First-principles data

Q: What does LAK ΔSCF on r²SCAN geometries give for a Zn atom (neighbours O at 1.91, 1.93, 2.09, 2.14 and 2.35 Å; nearest metal In at 2.96 Å; 2.59 Å from the defect) at interstitial H (charge +1; as a hydroxyl; nearest metals Zn at 2.4 Å, Zn at 2.5 Å, Zn at 2.6 Å, In at 2.7 Å and Zn at 2.9 Å) in amorphous InGaZnO4 (remark: not checked against measurements; a learned potential made the glass; includes a lasting rearrangement of the glass; without the cell's charged background, about 0.2 eV higher per unit of positive charge)?
A: The E_B(Zn 2p) − ⟨E_B(Zn 2p, defect-free film)⟩ is -0.37 eV.